First-principles data

Within r2SCAN+U, VCaLiF6 (P312) (temperature: 300 K) is found to have a lattice thermal conductivity within one 100 nm grain (a) of 2.7 W/(m K), a lattice thermal conductivity within one 100 nm grain (b) of 2.7 W/(m K) and a lattice thermal conductivity within one 100 nm grain (c) of 3.1 W/(m K).
Within r2SCAN+U, double perovskite FeCa2SbO6 (temperature: 300 K) is found to have a lattice thermal conductivity within one 100 nm grain (a) of 4.4 W/(m K), a lattice thermal conductivity within one 100 nm grain (b) of 4.2 W/(m K) and a lattice thermal conductivity within one 100 nm grain (c) of 4.6 W/(m K).
Within r2SCAN+rVV10, In2Ba3P4 (C2/c) (temperature: 300 K) is found to have a lattice thermal conductivity within one 100 nm grain (a) of 1.1 W/(m K), a lattice thermal conductivity within one 100 nm grain (b) of 1.1 W/(m K) and a lattice thermal conductivity within one 100 nm grain (c) of 0.97 W/(m K).
MoCu2S4 (P-42m) (temperature: 600 K) was studied in r2SCAN+rVV10, where its lattice thermal conductivity within one 100 nm grain (a) equals 3.7 W/(m K), its lattice thermal conductivity within one 100 nm grain (b) equals 3.7 W/(m K) and its lattice thermal conductivity within one 100 nm grain (c) equals 0.59 W/(m K).
GaCuKF6 (P21/c) (temperature: 300 K) was studied in DFT-r2SCAN, where its lattice thermal conductivity within one 100 nm grain (a) equals 1.3 W/(m K), its lattice thermal conductivity within one 100 nm grain (b) equals 0.97 W/(m K) and its lattice thermal conductivity within one 100 nm grain (c) equals 0.99 W/(m K).
Ca4Mn2O7 (Cmce) (at 300 K) was studied in r2SCAN+U, where its lattice thermal conductivity within one 100 nm grain (a) equals 2.9 W/(m K), its lattice thermal conductivity within one 100 nm grain (b) equals 2.0 W/(m K) and its lattice thermal conductivity within one 100 nm grain (c) equals 2.5 W/(m K).
CuCd2P2O8 (P-1) (temperature: 300 K) was studied in DFT-r2SCAN, where its lattice thermal conductivity within one 100 nm grain (a) equals 2.8 W/(m K), its lattice thermal conductivity within one 100 nm grain (b) equals 2.6 W/(m K) and its lattice thermal conductivity within one 100 nm grain (c) equals 2.7 W/(m K).
TiLiK2As2 (Ibam) (temperature: 300 K) was studied in r2SCAN+rVV10, where its lattice thermal conductivity within one 100 nm grain (a) equals 2.7 W/(m K), its lattice thermal conductivity within one 100 nm grain (b) equals 1.3 W/(m K) and its lattice thermal conductivity within one 100 nm grain (c) equals 3.9 W/(m K).